Simulation summary

| Formula | System | Method | Remark | Mean Born effective charge of Zr [e] | Mean Born effective charge of O [e] |
|---|---|---|---|---|---|
| ZrO₂, tetragonal, S.G. P42/nmc | in-plane lattice fixed to the polar phase's (101) plane at +3% biaxial strain, most stable orientation of this phase | r2SCAN+rVV10 | the tetragonal cell is distorted, and is tetragonal only on average | 5.36 | -2.68 |